According to r²SCAN+rVV10, CO on clean Ge(111)-(2×2) with adatoms and rest atoms (molecular adsorption, coverage 0.60 nm⁻²) (remark: at best metastable, as a reacted form is lower in r2SCAN+rVV10) has a shortest non-bonded adsorbate C to surface Ge distance of 3.38 Å and a largest change in C–O bond distance upon adsorption of 0.001 Å.
At the HSE06 at r²SCAN's lattice level, an Al_{i} center in AlN (charge +3, Cs symmetry, local vibrational mode: the highest of 2, mostly of atoms other than the defect's Al) (remark: may lie within the host's longitudinal optical band) shows a harmonic vibrational wavenumber of 923 cm⁻¹.
According to transition-state theory on PBEsol with r²SCAN+rVV10's prefactor, a lone Zn adatom at a square-microfaceted A step on Cu(111) (remark: the same calculation in r2SCAN+rVV10 missed its lab check on barriers; only a scale, as the barrier is under 3 kT) has an adatom jump rate per path on the terrace at 25 °C of 1.9e+11 s⁻¹, an adatom jump rate per path on the terrace at 100 °C of 2.9e+11 s⁻¹, an adatom jump rate per path on the terrace at 250 °C of 4.7e+11 s⁻¹ and an adatom jump rate per path on the terrace at 400 °C of 6.1e+11 s⁻¹.
According to transition-state theory with Eckart tunneling on ωB97M-V//ωB97X-D3(BJ), the vapor-phase ligand redistribution TaI5 + Al(N(CH3)2)3 → Ta(N(CH3)2)I4 + Al(N(CH3)2)2I (remark: not checked against measurements; in ωB97M-V at 300 °C it's limited by collisions, so only an upper bound; one step's saddle wasn't found in DFT; overstated, as the saddle lies below the reactants) has a log10 k at 100 °C (high-pressure limit, k in cm³ molecule⁻¹ s⁻¹) of -9.7, a log10 k at 200 °C (high-pressure limit, k in cm³ molecule⁻¹ s⁻¹) of -9.7, a log10 k at 300 °C (high-pressure limit, k in cm³ molecule⁻¹ s⁻¹) of -9.7 and a log10 k at 400 °C (high-pressure limit, k in cm³ molecule⁻¹ s⁻¹) of -10.1.